Formula; Space group; System; Theory; Remark; Work function [eV]; expt.
BaAgCuSb2; P4/nmm; (100) surface, 7.1 Å film; HSE06; -; 4.11; -
In2Rh; -; (10-10) film, ca. 13 Å thick, outermost indium exchanged for aluminum; HSE06; -; 4.36; -
Co; P6/mmm; (10-10) surface, 11.2 Å film; PBEsol; -; 4.78; Co (phase not stated): work function = 5 eV (typical literature value)
CaAuZn3; I4mm; (100) surface, 4.1 Å film; PBEsol; -; 3.62; -
AlIr2NbCa; I-4m2; (100) facet, slab thickness = 4.1 Å; SG4; -; 3.67; -
Ni2VGe; P21/m; (010) facet, slab thickness = 7.6 Å; HSE06; -; 4.64; -
SnCa4P; P4/mmm; (101) facet, slab thickness = 8.2 Å; HISS+SOC; -; 1.90; -
TiHfSe2Te2; Cm; sheet, layer count 2; LDA; -; 5.29; -
dhcp iron(I) hydride; -; (11-20) facet, slab thickness = 3.9 Å; HSE06; doubtful; 3.25; -
AlCu2; Cmcm; (001) facet, slab thickness = 6.4 Å; WC; -; 4.61; -
InAuLu; P-62m; (10-10) facet, slab thickness = 6.7 Å; PBEsol; -; 3.84; -
Ni2PtCo3Fe4; P4mm; (110) facet, slab thickness = 4.0 Å; r²SCAN; doubtful; 4.75; -
PtCeSi; I41md; (100) facet, slab thickness = 4.1 Å; GAM; -; 2.76; -
ZrCr2S4; -; (001) film, roughly 11 angstroms thick, using the ordered phase's crystallographic axes, outermost sulfur atoms replaced by tellurium; PBEsol; -; 4.51; -
Sc8Te; P-62m; (10-10) facet, slab thickness = 14.5 Å; PBEsol; -; 3.38; -
Pd2AsTe; P-6m2; (11-20) facet, slab thickness = 9.9 Å; PBEsol; -; 4.81; -